{"formula": "a-HfO2 with an OH site density of 6.7 sites/nm²", "case": "bis(ethylcyclopentadienyl)ruthenium adsorbed on a full inhibitor layer of butylphosphonic acid (bound by BuPO3H2 + OH* → PC4H10O3* + H2O; 3.3 per nm²), 1.19 nm² cell", "xc": "transition-state theory on rev-vdW-DF2//r2SCAN+rVV10", "remark": "not checked against measurements; one patch of a glass that a learned potential made; with estimated vibrations", "molecular desorption activation energy from the local Arrhenius slope at 250 °C [eV]": 0.60, "log10 of the molecular desorption rate constant in s⁻¹ at 150 °C": 11.1, "log10 of the molecular desorption rate constant in s⁻¹ at 250 °C": 12.5}
{"formula": "underdense amorphous InGaZnO4 of density 5.24 g/cm³", "case": "Ga atom (bonded to 4 O and 1 H; to 4 O without the defect; 1.85 Å from the defect) at an O vacancy holding two H (charge +2; as one H on metal and a hydroxyl; the missing O was bonded to 2 Ga and 1 Zn; nearest metals Ga at 1.9 Å, Ga at 1.9 Å, Zn at 2.6 Å, In at 3.6 Å and Ga at 3.8 Å)", "xc": "r²SCAN", "remark": "not checked against measurements; a learned potential made the glass; without the cell's charged background, about 0.2 eV higher per unit of positive charge; with the core hole its sign may differ", "initial-state chemical shift of the Ga 1s binding energy from its mean in the defect-free film [eV]": 0.55, "Ga 1s binding energy shift in the initial-state approximation, relative to the same atom without the defect [eV]": 0.25}
{"formula": "Ru", "sg": "P63/mmc", "case": "free-standing (10-10) nanofilm (thickness 0.7 nm), 6 atomic layers, both faces Ru-terminated and cut 0.78 Å above the next layer, with 8.7 Cl atoms/nm² adsorbed in an ordered layer on the top face", "xc": "RPBE on rescaled r2SCAN geometries", "remark": "functionals differ widely on its moments", "DOS(EF) normalised by the number of atoms in the conductor [states/(eV atom)]": 1.51}
{"formula": "rutile SnO2", "sg": "P42/mnm", "case": "Na migration by the interstitial mechanism, path: the lowest for long-range travel along one line, charge +1", "xc": "GGA-PBEsol", "remark": "not checked against measurements", "ΔP_min, lowest principal value of the transition-state elastic dipole tensor less the orientational average of the ground-state one (P > 0 for expansion) [eV]": 0.3, "middle principal value of the elastic dipole difference between the transition state and the orientational average of the ground state, positive for expansion [eV]": 1.5, "largest principal value of the saddle-point elastic dipole tensor relative to the orientationally averaged ground-state dipole tensor (positive for lattice expansion) [eV]": 1.5}
{"formula": "wurtzite-type GaN with scandium substituted on 8.33% of the cation sites", "case": "(0001) film at +1% biaxial strain, one quasi-random Ga44Sc4N48 cell", "xc": "r2SCAN+rVV10", "mean atomic charge of Ga from Bader analysis [e]": 1.66, "mean atomic charge of Sc from Bader analysis [e]": 1.91, "mean atomic charge of N from Bader analysis [e]": -1.68}
{"formula": "Ti3O", "sg": "P312", "case": "r2SCAN structure", "xc": "LAK + Boltzmann transport with a constant relaxation time", "remark": "the same calculation in r2SCAN missed its lab check on Hall coefficients for a constant mean free path; a component's sign depends on the scattering that is assumed", "ordinary RH at 295 K (H ∥ a, low-field limit, negative if electron-like) [×10⁻¹⁰ m³/C]": -0.057, "low-field ordinary Hall coeff. (295 K, B ∥ c, n-type negative) [×10⁻¹⁰ m³/C]": 2.12, "ordinary Hall coefficient R0 in the weak-field limit at 295 K, averaged over directions (negative for electron-like carriers) [×10⁻¹⁰ m³/C]": 0.668}
{"formula": "the reaction Al(CH3)3* → Al(CH3)2* + CH3* on Mo(110) precovered with 7.1 F per nm²", "case": "1.12 nm² cell", "xc": "harmonic transition-state theory on RPBE//rev-vdW-DF2", "remark": "the layer rearranges into a higher form than its reference, and a lower one may exist; no saddle, as the path falls straight to the products; may be too fast, as any rise to the separated fragments isn't counted", "log10 of the unblocked reaction probability per gas-surface encounter at 300 °C (no blocking by the layer)": -9.0}
{"formula": "amorphous InGaZnO_x (In/Ga/Zn molar ratio 3/2/1)", "case": "O atom (of those within 4 Å) whose 1s level changes most at an O vacancy holding one H (charge +1)", "xc": "HSE06 on r2SCAN geometries", "remark": "such values missed their lab check; a learned potential made the glass; some sites include a lasting rearrangement of the glass", "mean absolute nuclear quadrupole coupling constant C_Q of oxygen-17 across 6 sites [MHz]": 4.07, "smallest absolute ¹⁷O quadrupole coupling constant C_Q among 6 sites [MHz]": 1.00, "¹⁷O C_Q magnitude (max of 6 sites) [MHz]": 6.04, "1σ spread in the magnitude of C_Q(¹⁷O) across 6 sites [MHz]": 2.17}
{"formula": "low quartz (SiO2)", "case": "F interstitial, charge +1, atom: Si with 4 O at 1.58 to 1.79 Å, 2.6 Å from the defect", "xc": "PBEsol ΔSCF on r2SCAN geometries", "remark": "such values missed their lab check; metastable, as the same atoms form a lower defect; a lower, rearranged state exists; the frozen core may make Si's shifts 10 to 20% too large", "change in silicon 2p binding energy from its perfect-crystal value [eV]": 1.73}
{"formula": "Rh(PF3) on MnP-type RhSi(011), Si-terminated, in the b < a < c axis setting", "xc": "optB88-vdW//rev-vdW-DF2", "remark": "the same calculation in rev-vdW-DF2 missed its lab check", "formation energy (reference phases: Rh(s), HF(g), PH3(g), H2(g)) [eV]": -2.75}
{"formula": "Ti(CH3)Cl_ad → Ti(CH3)_ad + Cl_ad on Al-terminated γ-TiAl (110)", "xc": "rev-vdW-DF2", "TS Ti···Cl distance (bond cleavage) [angstrom]": 3.90, "imaginary frequency of the transition state (magnitude, rigid slab) [cm-1]": 40, "q_Bader(ads) at the TS [e]": -0.82, "E_ZPE(TS) − E_ZPE(IS) [eV]": -0.02}
{"formula": "the reaction Zn(C2H5)* + IrF6* → Zn(C2H5)F* + IrF5* on Ir(111)", "xc": "harmonic transition-state theory on r2SCAN+rVV10//rev-vdW-DF2", "remark": "the same calculation in rev-vdW-DF2 missed its lab check on barriers; a lower minimum lies just before the saddle", "log10(kf/s⁻¹) at 200 °C, per site at unit coverages": 6.5, "log10(kf/s⁻¹) at 300 °C, per site at unit coverages": 7.7, "log10(kf/s⁻¹) at 400 °C, per site at unit coverages": 8.5}
{"formula": "interstitial Na in amorphous ZrSiO4", "case": "charge +1, Fermi level at mid-gap, mean over cells' lowest sites", "xc": "PBEsol on r2SCAN geometries", "remark": "not checked against measurements; a learned potential made the glass", "E_sol vs. bulk Na [eV]": -2.61, "solution energy referenced to the isolated Na atom [eV]": -3.76}
{"formula": "Cl-passivated Si(001)-(2×1) with rebonded SB step edges", "case": "reaction SiH4(g) + Cl* → H* + SiH3Cl(g) (exchange with a surface group; the two bonds swap partners) at a surface Si atom that is rebonded to a step, 4.73 nm² cell", "xc": "transition-state theory on RPBE//r2SCAN+rVV10", "remark": "not checked against measurements", "lg(r/s⁻¹) per free surface site, gas → TS, 1 Torr, 400 °C": -12.9, "lg(r/s⁻¹) per free surface site, gas → TS, 1 Torr, 600 °C": -9.1, "lg(r/s⁻¹) per free surface site, gas → TS, 1 Torr, 800 °C": -6.8, "lg(r/s⁻¹) per free surface site, gas → TS, 1 Torr, 1000 °C": -5.1}
{"formula": "gaseous Si(GeH3)(OMe)3", "case": "name: (germyl)trimethoxysilane", "xc": "ωB97M-V//ωB97X-D3(BJ)", "remark": "the ion is at best metastable", "share of the attached electron's orbital in the relaxed anion not accounted for by the isolated atoms' occupied shells [%]": 9, "root-mean-square orbital radius r_rms of the excess electron (relaxed anion) [angstrom]": 2.5}
{"formula": "SiC", "sg": "P63mc", "case": "Si vacancy at the C core of the Frank partial of vacancy type, 4H polytype, Burgers vector 1/4[0001], line along ⟨11-20⟩, fault plane (0001), lowest core structure found, one defect per 12.3 Å of line", "xc": "r²SCAN", "remark": "a neighbour fills the vacancy at the core or in the bulk", "distance from the dislocation core center to the most stable site, q = 0 [angstrom]": 0.2}
{"formula": "amorphous Si3N4 with 4.3 NH2 and 4.3 NH per nm²", "case": "RuO4 adsorbed on a full inhibitor layer of acetic acid (bound by AcOH + NH2* → C2H3O2* + NH3; 4.3 per nm²), less one molecule per cell,, 1.16 nm² cell", "xc": "optB88-vdW//r2SCAN+rVV10", "remark": "not checked against measurements; one patch of a glass that a learned potential made; the slab has a lower form", "molecular adsorption energy (negative if bound) [eV]": -0.75}
{"formula": "[Zn(H2O)6]^2+ + C2H3N3 <=> [Zn(C2H3N3)(H2O)5]^2+ + H2O (aqueous)", "case": "ligand, in any protonation state: 1,2,3-triazole", "xc": "ωB97M-V/SMD//B3LYP-D4 with 12 explicit outer waters plus a DLPNO-CCSD(T) correction found without them", "remark": "the same calculation in ωB97M-V/SMD missed its lab check; the method's mean absolute error on like measurements is 2.3 log units", "log₁₀ K_bind (25 °C)": 2.3}
{"formula": "TiN (100), bare", "case": "reaction Ru(chd)(CO)3 → Ru(chd)(CO)2* + CO* (Ru(chd)(CO)3 = tricarbonyl(1,3-cyclohexadiene)ruthenium), 1.16 nm² cell", "xc": "r2SCAN+rVV10", "remark": "this method missed its lab check on barriers", "transition-state energy relative to the adsorbed state [eV]": 0.68, "ETS − E(separated reactants) [eV]": -0.93}
{"formula": "rutile TiO2", "sg": "P42/mnm", "case": "Ti-site vacancy, charge 0, spin 1, about C1 symmetry, nucleus: O with 1 O at 1.21 Å, part of the defect and with the most spin", "xc": "r2SCAN on HSE06 geometries", "remark": "the state is in doubt; in a test radical the isotropic part was over 25% off the all-electron value", "¹⁷O isotropic hyperfine coupling constant [MHz]": -62.5, "oxygen-17 anisotropic hyperfine constant b, defined by A∥ = a + 2b [MHz]": 48.7}
{"formula": "polar orthorhombic (Pca21) HfO2 with Ba on 3.12% of the cation sites and compensating vacancies on 1.56% of the O sites", "case": "(001) film at +2% biaxial strain, one quasi-random Hf31BaO63 cell, single domain, axis 1 the long one and 3 along the polarization as counted from fluorite", "xc": "DFT-LDA", "remark": "not checked against measurements", "stiffness matrix element C11 [GPa]": 309, "stiffness matrix element C22 [GPa]": 359, "stiffness matrix element C33 [GPa]": 345, "stiffness matrix element C23 [GPa]": 110, "stiffness matrix element C13 [GPa]": 92, "stiffness matrix element C12 [GPa]": 99}
{"formula": "gamma-CuBr", "xc": "RPBE//rev-vdW-DF2", "remark": "not checked against measurements", "ΔHf(298 K) from Cu(s) and Br2(g, 1 bar), harmonic approximation [eV per atom]": -0.225}
{"formula": "WC", "sg": "P-6m2", "case": "O trapped at a vacancy of W, O next to 5 W and 1 C, host C displaced off the lattice sites, including the vacancy's formation, O taken from H2O with release of H2, removed W referred to the pure element", "xc": "r²SCAN", "remark": "not checked against measurements", "dissolution energy neglecting zero-point vibrations [eV]": 6.64, "dissolution energy including zero-point vibrational energy [eV]": 6.42}
{"formula": "Fe adatom on free-standing bicrystalline graphene with a pentagon-heptagon tilt boundary, θ = 21.8°", "xc": "HSE06+rVV10 on r2SCAN+rVV10 geometries", "remark": "the same calculation in r2SCAN+rVV10 missed its lab check", "adsorption energy at the most stable site, relative to the isolated atom (positive = bound) [eV]": 0.64, "saddle-point energy for passing through, measured from the free-atom limit [eV]": 4.16, "energy at the most stable site relative to an adatom on the pristine sheet [eV]": -0.50, "energy of the penetration transition state referenced to the adatom on the pristine sheet [eV]": 4.30}